First-principles data

BEEF-vdW gives theta-aluminum(III) oxide (under uniaxial strain of +1.2% in the [100] direction) a directional harmonic mean hole mass ⟨1/mh*⟩⁻¹ of 4.432 m₀, an E(ε) − E(0) of 0.762 meV atom⁻¹ and a uniaxial normal stress (compression negative) of 2.336 GPa.

r2SCAN predicts that Ag3NbS3Te (space group R3m) has a directional harmonic mean hole mass ⟨1/mh*⟩⁻¹ of 0.673 m₀.

r2SCAN gives Ag2InAsS4 (space group Ama2) a directional harmonic mean hole mass ⟨1/mh*⟩⁻¹ of 0.620 m₀.

r2SCAN gives Sc2VAsO8 (space group I-4) (remark: doubtful) a directional harmonic mean hole mass ⟨1/mh*⟩⁻¹ of 2.531 m₀.

PBEsol gives PbHgSe2 (space group P3m1) a directional harmonic mean hole mass ⟨1/mh*⟩⁻¹ of 0.579 m₀.

PBEsol gives SrCaO2 (space group R-3m) (-2% (0001) biaxial strain) a directional harmonic mean hole mass ⟨1/mh*⟩⁻¹ of 0.852 m₀, an E(ε) − E(0) of 8.592 meV atom⁻¹ and an average of the two in-plane principal stresses (tension taken as positive) of -4.433 GPa.

rev-vdW-DF2 gives cubic perovskite cesium metatantalate (remark: doubtful) a directional harmonic mean hole mass ⟨1/mh*⟩⁻¹ of 1.443 m₀.

When unstrained ZnTe (zincblende, F-43m) is measured, the hole mass is 0.65 m_e. r2SCAN predicts that wurtzite zinc telluride (under uniaxial strain of -1% in the [11-20] direction) has a directional harmonic mean hole mass ⟨1/mh*⟩⁻¹ of 0.298 m₀, an E(ε) − E(0) of 0.637 meV atom⁻¹ and a uniaxial normal stress (compression negative) of -0.692 GPa.

rev-vdW-DF2 gives Xe (space group Fm-3m) (at 2 GPa) a directional harmonic mean hole mass ⟨1/mh*⟩⁻¹ of 0.914 m₀.

rVV10 predicts that carbon ditelluride (space group P42/mnm) has a directional harmonic mean hole mass ⟨1/mh*⟩⁻¹ of 0.439 m₀.

mTASK gives silver tantalate (space group Pm-3m) (same cell size and shape as KTaO3) a directional harmonic mean hole mass ⟨1/mh*⟩⁻¹ of 1.624 m₀.

r²SCAN+D3(BJ) predicts that C7H5Cl2NO2 (space group P-1) (on the lattice of C7H5Br2NO2) (remark: doubtful) has a directional harmonic mean hole mass ⟨1/mh*⟩⁻¹ of 3.503 m₀.

PBEsol gives CsGeO6Br (space group P312) (remark: doubtful: two programs disagree under PBEsol) a directional harmonic mean hole mass ⟨1/mh*⟩⁻¹ of 7.283 m₀.

LDA+U predicts that Ag2Bi2ZrO4Se2 (space group I4/mmm) has a directional harmonic mean hole mass ⟨1/mh*⟩⁻¹ of 0.552 m₀.

r2SCAN predicts that Sr3V2O8 (space group R-3m) (-1.5% uniaxial strain along [1-100]) (remark: doubtful) has a directional harmonic mean hole mass ⟨1/mh*⟩⁻¹ of 2.091 m₀.

PBEsol predicts that BaGe3Te4 (space group Pm) (+0.75% (100) biaxial strain) (remark: doubtful) has a directional harmonic mean hole mass ⟨1/mh*⟩⁻¹ of 0.201 m₀.